First-principles data

At the r2SCAN+rVV10 level, the reaction Si-Si + HBr → Si-Br + H-Si of one molecule with one Si-Si bond in a-SiOₓ (x = 1.75, Si₄₀O₇₀ model) (at one 2.35 Å bond picked as typical, with the attacked Si bonded to 3 O and 1 Si, and the leaving Si to 3 O and 1 Si at angles of 106°, 109° and 117° to the bond, in the product) (remark: the glass is a bond-switching model; other bonds change too) shows a distance from the attacked Si to the leaving Si of 3.11 Å, a distance from the attacked Si to the molecule's Br of 2.40 Å, a distance from the molecule's Br to the transferred H of 2.79 Å and a distance from the leaving Si to the transferred H of 1.50 Å.